Calculated properties

compound  symmetry  case  functional  remark  result
ordered Sc0.6In0.4N  No. 166  neutral In vacancy (V(In)), 30-atom cell, from the pure elements  GGA-PBEsol  doubtful: it includes the strain energy of another functional's geometry  energy of formation 5.06 eV
ordered LiBr0.5Cl0.5  No. 123  -  GGA-PBEsol  -  maximum phonon frequency at Γ (simulation cell) 282.5 cm^-1; E_mix (ref. LiBr and LiCl, both Fm-3m) 15.36 meV atom⁻¹
Mg3CTe  No. 221  neutral C vacancy (V(C)), 40-atom cell  GGA-PBEsol  -  average nearest-neighbor outward relaxation at the defect site 0.061 Å; maximum atomic displacement in the host lattice 0.061 Å
ordered Sn0.5Ge0.5O2 (010)  No. 65  10.0 Å film  vdW-DF2  -  ionisation energy 7.38 eV